r2SCAN+rVV10 predicts that Co(acac)2 on a hydroxylated α-Al<sub>2</sub>O<sub>3</sub>(0001) slab with 15.3 nm⁻² bridging OH (coverage 0.73 × 10¹⁴ cm⁻², molecular state) (remark: not checked against measurements) has an adsorption energy (negative if bound) of -1.82 eV. RPBE-D3//r2SCAN+rVV10 predicts that Ti(OMe)4 adsorbed on Si(111), with one H on each top Si atom (coverage 0.87 × 10¹⁴ cm⁻², molecular state) (remark: not checked against measurements; counts from the monomer, though the vapour can be largely dimers) has an adsorption energy (negative if bound) of -0.49 eV. HSE06-D3//r2SCAN+rVV10 gives Pt(MeCp)Me3 adsorbed on amorphous HfO2 with 6.7 OH per nm² (coverage 0.84 per nm², intact) (remark: not checked against measurements; one small patch, and a learned potential made the glass) an adsorption energy (negative if bound) of -1.33 eV. RPBE-D3//r2SCAN+rVV10 predicts that OH adsorbed on α-cristobalite SiO2(101) with 2.4 OSiMe3 and 2.4 OH per nm² (coverage 0.61 × 10¹⁴ cm⁻², molecular state) (remark: not checked against measurements; one of several forms of this termination; at best metastable, as a reacted form is lower in r2SCAN+rVV10) has an adsorption energy (negative if bound) of -0.53 eV. rev-vdW-DF2 gives Mo(N(CH3)2)4 adsorbed on Mo(321) (remark: this method missed its lab check; some starts fell apart, so it may be short-lived) an adsorption energy (negative if bound) of -4.31 eV and a formation energy (against Mo(s), CH4(g), NH3(g) and H2(g)) of 4.89 eV.